Calculated properties

GGA-PBEsol predicts that the (10$\bar{1}$4) face of LiYSi (P6$_3$/mmc) has an E$_{vac}$ − E$_F$ of 3.25 eV.

r²SCAN+rVV10 predicts that the (0001) face of kagome CsTi$_3$Bi$_5$ has an E$_{vac}$ − E$_F$ of 2.41 eV.

Experiment gives ZrSi2 (Cmcm) a work function of 3.8 eV (298 K). r²SCAN predicts that the (151) face of zirconium disilicide (Cmcm) has an E$_{vac}$ − E$_F$ of 4.17 eV.

r²SCAN gives the (114) surface of Sc3CoGa2Al9 (P4/mmm) (no spin) an E$_{vac}$ − E$_F$ of 4.38 eV.

r²SCAN gives the (201) surface of YAlB4 (Cmmm) an E$_{vac}$ − E$_F$ of 3.96 eV.

LDA predicts that the (0001) face of Rb$_3$Au$_3$Zn$_4$ (P$\bar{3}$m1) has an E$_{vac}$ − E$_F$ of 1.69 eV.

r²SCAN predicts that the (10$\bar{1}$0) face of VW$_4$ (R$\bar{3}$m) has an E$_{vac}$ − E$_F$ of 4.21 eV.

r²SCAN gives the (110) face of PtCu$_3$ (Pm$\bar{3}$m) an E$_{vac}$ − E$_F$ of 4.71 eV.

r²SCAN gives the (001) surface of La4Ni3O10 (Cmce) an E$_{vac}$ − E$_F$ of 5.01 eV.

r²SCAN gives the (100) surface of Ti2VWC4 (I-4m2) an E$_{vac}$ − E$_F$ of 3.87 eV.

r²SCAN predicts that the (110) face of SrAuAl$_4$ (Cmcm) has an E$_{vac}$ − E$_F$ of 3.43 eV.

r²SCAN predicts that the (311) surface of cubic Laves phase LuCo2 (Fd-3m) has an E$_{vac}$ − E$_F$ of 3.64 eV.

r²SCAN+rVV10 predicts that the (10$\bar{1}$2) face of Mg$_2$ScS$_3$ (P$\bar{3}$m1) has an E$_{vac}$ − E$_F$ of 2.55 eV.

r²SCAN predicts that the (113) face of Li$_2$NiSi (P4$_2$/mmc) (non-spin-polarized) has an E$_{vac}$ − E$_F$ of 3.11 eV.

r²SCAN predicts that the (210) face of MgAgGa (Pnma) has an E$_{vac}$ − E$_F$ of 4.08 eV.

r²SCAN gives the (201) face of Cr$_3$Al$_2$Ge$_4$ (C2) an E$_{vac}$ − E$_F$ of 4.38 eV.